Simulation summary

Within PBEsol ΔSCF on r2SCAN+rVV10 geometries, a C atom (in C5H7O2; bonded to O and 2 C; one of 2 alike) of reacted acetylacetone (enol) (split into C5H7O2 (on Hf) and H (on O)) on bare amorphous HfO2 (coverage 0.84 per nm²) (remark: not checked against measurements; one small patch, and a learned potential made the glass; other products may be lower; less sure, as electrons probably drifted into a level that the hole pulls down) is found to have a ΔE_B(C 1s) relative to C bonded to O and 2 C in the free Hacac molecule, C–O 1.25 Å, C–C 1.43–1.50 Å of 0.09 eV.

A C atom (in C8H21HfN2S; bonded to 3 H and C; one of 4 alike) of the adsorbed product of the step O-Hf(NEt2)3* + H2S → O-Hf(NEt2)2(SH)* + HNEt2 (earlier: Hf(NEt2)4 binds at O-H and loses NEt2 as HNEt2) on α-cristobalite SiO₂(101) surface with 4.9 single silanol groups per nm² (coverage = 0.61/nm2) was studied in PBEsol ΔSCF on r2SCAN+rVV10 geometries (remark: not checked against measurements; the product may have lower forms), where its core-level C 1s binding-energy shift (relative to C bonded to 3 H and C in gaseous Hf(NEt2)4) equals -0.12 eV.